Calculated properties

According to OFR2, Ni5PbAs (P4/mmm, No. 123) has a mean density of states in a window of roughly ±0.4 eV centred on EF of 0.567 states/eV per atom.